Calculated properties

Crystal  Case  Method  Remark  Result
amorphous phase of In-Ga-Zn-O with 2:3:1 cation stoichiometry  O atom (of a hydroxyl; neighbours In at 2.18 Å (which has 6 O), In at 2.35 Å (6 O), In at 2.36 Å (6 O); H at 0.974 Å; 0.97 Å from the defect) at interstitial H (charge +1; as a hydroxyl; nearest metals In at 2.7 Å, In at 2.8 Å, In at 2.9 Å, In at 2.9 Å and In at 3.0 Å)  r2SCAN with a full core hole  such values missed their lab check; a learned potential made the glass  O K-edge onset energy relative to that of the same atom in the defect-free cell 2.33 eV; O K-edge absorption centroid shift relative to the same atom without the defect 1.06 eV
amorphous In-Ga-Zn oxide (In:Ga:Zn = 1:3:2)  O atom (of a hydroxyl; neighbours Ga at 1.91 Å (which has 4 O), Zn at 2.02 Å (4 O), In at 2.53 Å (5 O); H at 0.975 Å; 0.98 Å from the defect) at interstitial H (charge +1; as a hydroxyl; nearest metals Ga at 2.4 Å, Zn at 2.5 Å, Ga at 2.9 Å, In at 3.0 Å and In at 3.0 Å)  r2SCAN with half a core hole  such values missed their lab check; a learned potential made the glass  O K-edge onset energy relative to that of the same atom in the defect-free cell 2.49 eV; O K-edge absorption centroid shift relative to the same atom without the defect 1.25 eV
InGaZnO4 (amorphous, low density, 5.24 g/cm³)  O atom (neighbours Ga at 1.83 Å (which has 4 O), Zn at 1.88 Å (3 O), Zn at 1.90 Å (3 O); 3.28 Å from the defect) at an O vacancy (charge 0; the missing O was bonded to 1 In and 2 Zn; nearest metals In at 1.7 Å, Zn at 1.7 Å, Zn at 2.9 Å, Ga at 3.1 Å and Ga at 3.3 Å)  r2SCAN with half a core hole  such values missed their lab check; a learned potential made the glass  O K-edge onset energy relative to that of the same atom in the defect-free cell 0.33 eV; O K-edge absorption centroid shift relative to the same atom without the defect 0.06 eV
amorphous Ga-Zn-O with Ga:Zn = 1:1  O atom (of a hydroxyl; neighbours Ga at 1.87 Å (which has 4 O), Zn at 2.00 Å (4 O); H at 0.966 Å; 0.97 Å from the defect) at interstitial H (charge +1; as a hydroxyl; nearest metals Ga at 2.4 Å, Zn at 2.6 Å, Ga at 3.2 Å, Zn at 3.4 Å and Zn at 3.6 Å)  LAK with a full core hole on r2SCAN geometries  such values missed their lab check; a learned potential made the glass; includes a lasting rearrangement of the glass  O K-edge onset energy relative to that of the same atom in the defect-free cell 1.52 eV; O K-edge absorption centroid shift relative to the same atom without the defect 0.89 eV
amorphous phase of In-Ga-Zn-O with 3:1:1 cation stoichiometry  O atom (neighbours Ga at 2.04 Å (which has 5 O), In at 2.14 Å (5 O), Zn at 2.18 Å (4 O), In at 2.29 Å (6 O); 2.96 Å from the defect) at an O vacancy (charge +2; the missing O was bonded to 4 In; nearest metals In at 2.2 Å, In at 2.6 Å, In at 2.7 Å, In at 3.1 Å and In at 3.6 Å)  r2SCAN with half a core hole  such values missed their lab check; a learned potential made the glass  O K-edge onset energy relative to that of the same atom in the defect-free cell -0.17 eV; O K-edge absorption centroid shift relative to the same atom without the defect -0.44 eV
amorphous In-Ga-O with In:Ga = 3:1  O atom (neighbours Ga at 1.86 Å (which has 4 O), In at 2.09 Å (5 O), In at 2.22 Å (5 O); 2.57 Å from the defect) at an O vacancy (charge 0; the missing O was bonded to 3 In and 1 Ga; nearest metals Ga at 1.6 Å, In at 2.0 Å, In at 2.3 Å, In at 2.7 Å and Ga at 3.4 Å)  r2SCAN with half a core hole  such values missed their lab check; a learned potential made the glass; it may ionize in a larger cell  O K-edge onset energy relative to that of the same atom in the defect-free cell -0.64 eV; O K-edge absorption centroid shift relative to the same atom without the defect -0.16 eV
amorphous phase of In-Ga-Zn-O with 10:1:1 cation stoichiometry  O atom (of a hydroxyl; neighbours Zn at 1.99 Å (which has 5 O), In at 2.25 Å (6 O), In at 2.33 Å (5 O); H at 0.988 Å; 0.99 Å from the defect) at interstitial H (charge +1; as a hydroxyl; nearest metals Zn at 2.5 Å, In at 2.8 Å, In at 2.9 Å, In at 2.9 Å and In at 3.0 Å)  LAK with a full core hole on r2SCAN geometries  such values missed their lab check; a learned potential made the glass  O K-edge onset energy relative to that of the same atom in the defect-free cell 2.21 eV; O K-edge absorption centroid shift relative to the same atom without the defect 1.15 eV
In2O3 in the amorphous phase  O atom (of a hydroxyl; neighbours In at 2.14 Å (which has 5 O), In at 2.27 Å (6 O), In at 2.42 Å (6 O); H at 1.015 Å; 1.02 Å from the defect) at interstitial H (charge +1; as a hydroxyl; nearest metals In at 2.5 Å, In at 2.6 Å, In at 2.7 Å, In at 2.8 Å and In at 2.9 Å)  r2SCAN with a full core hole  such values missed their lab check; a learned potential made the glass  O K-edge onset energy relative to that of the same atom in the defect-free cell 1.85 eV; O K-edge absorption centroid shift relative to the same atom without the defect 1.25 eV
amorphous Ga-Zn-O with Ga:Zn = 2:1  O atom (of those within 4 Å) whose 1s level changes most at an O vacancy (charge +2)  LAK with a full core hole on r2SCAN geometries  such values missed their lab check; a learned potential made the glass; some sites include a lasting rearrangement of the glass  O K-edge onset shift relative to the same atom without the defect, averaged over 34 sites -0.02 eV; O K-edge XANES onset shift vs. the same atom without the defect (min of 34 sites) -1.39 eV; defect-induced shift of the O K-edge XAS onset for the same atom (highest of 34 sites) 0.66 eV; 1σ spread in the O K-edge onset shift across 34 sites 0.45 eV; chemical shift of the O K-edge NEXAFS onset from the same atom's defect-free value, mean across the 14 sites with 2 Ga and 1 Zn in the first coordination shell -0.04 eV; chemical shift of the O K-edge NEXAFS onset from the same atom's defect-free value, mean across the 3 sites with 2 Ga and 2 Zn in the first coordination shell 0.37 eV
amorphous phase of In-Ga-Zn-O with 2:1:3 cation stoichiometry  O atom (of a hydroxyl; neighbours Zn at 2.02 Å (which has 5 O), In at 2.17 Å (6 O), Zn at 2.18 Å (5 O); H at 0.981 Å; 0.98 Å from the defect) at interstitial H (charge +1; as a hydroxyl; nearest metals Zn at 2.4 Å, Ga at 2.4 Å, In at 2.4 Å, Zn at 2.6 Å and In at 2.7 Å)  LAK with a full core hole on r2SCAN geometries  such values missed their lab check; a learned potential made the glass; includes a lasting rearrangement of the glass  O K-edge onset energy relative to that of the same atom in the defect-free cell 2.32 eV; O K-edge absorption centroid shift relative to the same atom without the defect 1.02 eV
amorphous In-Zn oxide (In:Zn = 5:1)  O atom (neighbours In at 2.05 Å (which has 4 O), In at 2.15 Å (5 O), In at 2.25 Å (5 O), In at 2.38 Å (6 O); 2.63 Å from the defect) at an O vacancy (charge +2; the missing O was bonded to 2 In and 2 Zn; nearest metals Zn at 2.3 Å, In at 2.4 Å, In at 2.4 Å, Zn at 2.7 Å and In at 3.8 Å)  r2SCAN with half a core hole  such values missed their lab check; a learned potential made the glass  O K-edge onset energy relative to that of the same atom in the defect-free cell -0.42 eV; O K-edge absorption centroid shift relative to the same atom without the defect -0.32 eV
amorphous Ga-Zn-O with Ga:Zn = 1:2  O atom (of a hydroxyl; neighbours Ga at 1.87 Å (which has 4 O), Zn at 2.08 Å (4 O), Zn at 2.20 Å (4 O); H at 0.974 Å; 0.97 Å from the defect) at interstitial H (charge +1; as a hydroxyl; nearest metals Zn at 2.5 Å, Ga at 2.5 Å, Zn at 2.6 Å, Zn at 2.9 Å and Zn at 3.1 Å)  r2SCAN with a full core hole  such values missed their lab check; a learned potential made the glass  O K-edge onset energy relative to that of the same atom in the defect-free cell 2.08 eV; O K-edge absorption centroid shift relative to the same atom without the defect 0.99 eV
amorphous In-Ga-O with In:Ga = 2:1  O atom (neighbours Ga at 2.07 Å (which has 6 O), In at 2.11 Å (6 O), In at 2.14 Å (6 O), In at 2.42 Å (7 O); 3.67 Å from the defect) at an O vacancy (charge +2; the missing O was bonded to 2 In and 2 Ga; nearest metals In at 1.8 Å, Ga at 2.1 Å, In at 2.2 Å, Ga at 2.6 Å and Ga at 3.4 Å)  LAK with a full core hole on r2SCAN geometries  such values missed their lab check; a learned potential made the glass; includes a lasting rearrangement of the glass  O K-edge onset energy relative to that of the same atom in the defect-free cell 0.40 eV; O K-edge absorption centroid shift relative to the same atom without the defect -0.10 eV
amorphous phase of In-Ga-Zn-O with 1:4:1 cation stoichiometry  O atom (of those within 4 Å) whose 1s level changes most at an O vacancy (charge 0)  r2SCAN with half a core hole  such values missed their lab check; a learned potential made the glass; some sites may ionize in a larger cell; some sites include a lasting rearrangement of the glass  mean change in the O K-edge absorption threshold of each atom on introducing the defect, over the 8 O atoms bonded to 3 Ga -0.21 eV; chemical shift of the O K-edge NEXAFS onset from the same atom's defect-free value, mean across the 8 sites with 1 In and 2 Ga in the first coordination shell -0.28 eV; mean change in the O K-edge absorption threshold of each atom on introducing the defect, over the 3 O atoms bonded to 1 In, 1 Ga and 1 Zn -0.42 eV; shift of the intensity-weighted mean energy of the oxygen K-edge absorption from the same atom's defect-free value, averaged across 32 sites -0.13 eV; lowest value over 32 sites of the oxygen K-edge X-ray absorption centroid shift, referenced to the same atom without the defect -0.69 eV; maximum signed shift among 32 sites of the O K-edge NEXAFS centroid from that of the same atom in the defect-free cell 0.33 eV
amorphous In-Zn-O with In:Zn = 1:2  O atom (neighbours In at 2.05 Å (which has 4 O), In at 2.20 Å (6 O), In at 2.45 Å (6 O), In at 2.49 Å (6 O); 2.19 Å from the defect) at an O vacancy (charge +2; the missing O was bonded to 2 In and 2 Zn; nearest metals In at 2.2 Å, Zn at 2.2 Å, In at 2.3 Å, Zn at 2.8 Å and Zn at 3.4 Å)  r2SCAN with half a core hole  such values missed their lab check; a learned potential made the glass  O K-edge onset energy relative to that of the same atom in the defect-free cell -0.84 eV; O K-edge absorption centroid shift relative to the same atom without the defect -0.54 eV